Formula & Space group & System & Theory & Remark & Result & measured \\
\hline
Pt$_3$Ge$_2$Si$_2$ & C2/m & (001) surface plane, 14.9 Å film & PET-OMAD-S (machine-learned potential) & - & surface energy γ 1.29 J/m2 & - \\
Pt7Ni2 & - & (11-20) film, about 7 Å thick ({211} on the underlying cubic axes), with Au for the outermost Pt & r²SCAN & doubtful & WF 5.11 eV & - \\
CuAlSnSe$_4$ & Imma & - & HSE06 & - & calculated widest gap in the density of states around E$_F$ 0.730 eV; calculated electronic gap between occupied and empty levels 0.730 eV & CuAlSnSe4 (tetragonal): band gap = 1.9 eV \\
BaPd2Ag4 & I4/mmm & (100) surface, 3.5 Å film & PBEsol & - & electronic DOS in a window of about ±0.2 eV centered on the Fermi energy 0.780 states/eV per atom & - \\
Mo$_2$S$_3$Se & R3m & I-for-Se substitution (I$_{\mathrm{Se}}$) (site 1 of 2), 1 in 6 & rVV10 & doubtful: it relaxed to a cell whose proportions differ from the given one's by over 8% & substitutional energy 1.38 eV & - \\
YPd$_8$Cu$_4$ & C2/m & neutral Pd vacancy defect (Vac$_{\mathrm{Pd}}$) (14-fold site), 26-atom cell & HSE06 & - & electronic DOS in a window of about ±0.4 eV centered on the Fermi energy 0.334 states/eV per atom & - \\
Mg2Cd2PdPtCu6 & R3m & - & PBEsol & - & electronic DOS in a window of about ±0.4 eV centered on the Fermi energy 0.309 states/eV per atom; mixing energy relative to Mg$_4$PdPtCu$_6$ and Cd$_4$PdPtCu$_6$ in the R$\bar{3}$m structure -18.95 meV/atom & - \\
TaMnB$_4$ & P6/mmm & neutral B vacancy defect (Vac$_{\mathrm{B}}$), 48-atom cell & r2SCAN+rVV10 & doubtful & total spin moment per cell 1.085 μ_B & - \\
2H delafossite copper(I) aluminate & - & - & SCAN0 & - & calculated widest gap in the density of states around E$_F$ 4.695 eV; calculated electronic gap between occupied and empty levels 4.695 eV & - \\
ordered Rb0.5K1.5AgSb & #6 & neutral potassium vacancy (site 3 of 3), 32-atom cell, from the pure elements & r2SCAN+D3(BJ) & - & E$_{form}$ 2.02 eV & - \\
Ba$_3$Pd$_3$Cu & - & (001) surface slab, about 15 Å thick (on the ordered crystal's own axes), with Pt for the outermost Pd & HSE06 & - & WF 2.31 eV & - \\
Cs3H2F & Immm & - & r2SCAN+D3(BJ)-ATM & - & V/N 29.6 Å³ per atom & - \\
Nb$_3$Ag & Fm$\bar{3}$m & - & PET-OMAD-S (machine-learned potential) & - & V/N 17.3 Å³ per atom & - \\
W3Mo & P4/nmm & (100) surface, 9.4 Å film & r²SCAN & - & ⟨d$_{NN}$⟩ 2.648 Å; vertical distance between the film's topmost and bottommost nuclei 7.614 Å; minimum nearest-neighbour distance 2.608 Å & - \\
Cu$_6$InGa & P$\bar{6}$m2 & neutral antisite Ga on the Cu sublattice (Ga$_{\mathrm{Cu}}$) (site 2 of 2), 24-atom cell & r2SCAN+D4 & - & electronic DOS in a window of about ±0.4 eV centered on the Fermi energy 0.284 states/eV per atom & - \\
indium sulphide & I4$_1$/amd & Hg-for-In substitution (Hg$_{\mathrm{In}}$) (site 2 of 3), 1 in 16 & MACE-MPA-0 (machine-learned potential) & - & substitutional energy 1.33 eV & - \\